Simulation summary

OsSbSe [P2₁/c], (001) plane strained biaxially by +0.8% by GGA-PBEsol → strain energy per atom 2.490 meV atom⁻¹, mean in-plane normal stress in the tension-positive convention 2.675 GPa
Cu₂InGaSe₄ [I4̄2m], uniaxial [001] strain of +0.75% by GGA-PBE → mean transverse strain ε_trans -0.288 %
Hf₉V₃WP [P6₃/mmc] by GGA-PBE → average volume per atom 19.4 Å3/atom
LaYO₃ [P3m1], (101̄0) plane strained biaxially by +1.5% by r²SCAN → c 6.081 Å, mass density 6.041 g/cm³, mean nearest-neighbour distance 2.325 Å, minimum distance from Y to its nearest neighbors 2.236 Å, d_max from Y to its first coordination shell 2.245 Å, (101̄0) out-of-plane strain -1.792 %
Mo6NiSe8 [R-3] by GGA-PBEsol → average volume per atom 18.9 Å3/atom
Si2CO6 [C222] by HSE06@PBE → calculated minimum direct energy gap 7.843 eV
HfWSi₄ [C2/m] by PET-MAD-S 1.6 (machine-learned potential) (remark: without LO-TO splitting) → highest phonon wavenumber at q = 0 (without LO–TO splitting) 361 cm⁻¹
PdFe [R3̄m] by EAM (force field) → elastic stiffness coefficient c44 46.00 GPa, Poisson's ratio (Voigt–Reuss–Hill average) 0.361, polycrystalline longitudinal sound velocity 4.888 km s⁻¹, aggregate shear-wave velocity VS 2.282 km s⁻¹, Debye temperature derived from elastic moduli 323.1 K